Simulation summary

## non-crystalline In–Ga–Zn oxide with [In]:[Ga]:[Zn] = 10:1:1, In atom (bonded to 6 O; 3.90 Å from the defect) at an O vacancy (charge 0; the missing O was bonded to 2 In and 1 Ga; nearest metals Ga at 1.5 Å, In at 1.6 Å, In at 2.3 Å, In at 3.2 Å and In at 3.5 Å)
LAK on r2SCAN geometries results
remark: such values missed their lab check, which had only other elements; a learned potential made the glass
¹¹⁵In quadrupolar coupling constant C_Q: -168 MHz

## AlN, Ge–Zn complex (Ge<sub>Al</sub>–Zn<sub>Al</sub>), charge +1, spin 1/2, about C1 symmetry, nucleus: Ge with 4 N at 1.83 to 1.88 Å, part of the defect, 3.76 Å from the atom with the most spin
r2SCAN on HSE06 geometries results
remark: the isotropic part lacks core polarization
⁷³Ge Fermi contact hyperfine interaction: 0.94 MHz
b(⁷³Ge) (hyperfine tensor with A∥ = a + 2b): -0.05 MHz